First-principles data

PET-MAD (a learned potential) gives oxygen on a monolayer of Rh on Pt(111), after 300 L of O2 at 600 K a differential adsorption energy of atomic oxygen at the coverage reached of -1.89 eV and a mean adsorption energy of oxygen of -2.79 eV.
r²SCAN (VASP) predicts that O-covered Nb(110) prepared by dosing 33.6 L of O2 at 450 K has a differential adsorption energy of atomic oxygen at the coverage reached of -4.67 eV and a mean adsorption energy of oxygen of -4.90 eV.
the mean of r²SCAN and BEEF-vdW gives O-covered V(110) prepared by dosing 300 L of O2 at 600 K (remark: a bulk oxide is more stable) a differential adsorption energy of atomic oxygen at the coverage reached of -2.47 eV and a mean adsorption energy of oxygen of -4.30 eV.
r²SCAN (VASP) gives O_ads on Ir(111) covered with one monolayer of Rh and then dosed with 100 L of O2 at 300 K a differential adsorption energy of atomic oxygen at the coverage reached of -1.69 eV and a mean adsorption energy of oxygen of -1.90 eV.
BEEF-vdW (VASP) predicts that O-covered Co(0001) prepared by dosing 3 L of O2 at 300 K has a differential adsorption energy of atomic oxygen at the coverage reached of -2.04 eV and a mean adsorption energy of oxygen of -2.32 eV.
BEEF-vdW (VASP) gives oxygen on Ti(0001), after 100 L of O2 at 300 K a differential adsorption energy of atomic oxygen at the coverage reached of -4.21 eV and a mean adsorption energy of oxygen of -5.20 eV.
r²SCAN (VASP) predicts that O-covered W(110) prepared by dosing 9.5 L of O2 at 300 K has a differential adsorption energy of atomic oxygen at the coverage reached of -4.31 eV and a mean adsorption energy of oxygen of -4.26 eV.
the mean of r²SCAN and BEEF-vdW gives O_ads on Pt(111) covered with one monolayer of Pd and then dosed with 30 L of O2 at 200 K (remark: a saddle wasn't confirmed) a differential adsorption energy of atomic oxygen at the coverage reached of -1.26 eV and a mean adsorption energy of oxygen of -1.25 eV.
the mean of r²SCAN and BEEF-vdW predicts that O-covered Pd(111) prepared by dosing 300 L of O2 at 600 K has a differential adsorption energy of atomic oxygen at the coverage reached of -1.39 eV and a mean adsorption energy of oxygen of -1.40 eV.
r²SCAN (VASP) predicts that O-covered Pt(111) prepared by dosing 1 L of O2 at 450 K has a differential adsorption energy of atomic oxygen at the coverage reached of -1.20 eV and a mean adsorption energy of oxygen of -1.20 eV.
the mean of r²SCAN and BEEF-vdW gives O-covered Ir(111) prepared by dosing 30 L of O2 at 400 K a differential adsorption energy of atomic oxygen at the coverage reached of -1.26 eV and a mean adsorption energy of oxygen of -1.40 eV.
r²SCAN (VASP) predicts that O-covered Zr(0001) prepared by dosing 116 L of O2 at 400 K has a differential adsorption energy of atomic oxygen at the coverage reached of -5.04 eV and a mean adsorption energy of oxygen of -6.00 eV.
the mean of r²SCAN and BEEF-vdW predicts that O_ads on W(110) covered with one monolayer of Mo and then dosed with 1000 L of O2 at 250 K has a differential adsorption energy of atomic oxygen at the coverage reached of -3.26 eV and a mean adsorption energy of oxygen of -3.82 eV.
the mean of r²SCAN and BEEF-vdW gives O_ads on Ru(0001) covered with one monolayer of Pd and then dosed with 1 L of O2 at 350 K a differential adsorption energy of atomic oxygen at the coverage reached of -0.77 eV and a mean adsorption energy of oxygen of -0.76 eV.
r²SCAN (VASP) gives O-covered Ni(111) prepared by dosing 200 L of O2 at 250 K a differential adsorption energy of atomic oxygen at the coverage reached of -1.40 eV and a mean adsorption energy of oxygen of -2.19 eV.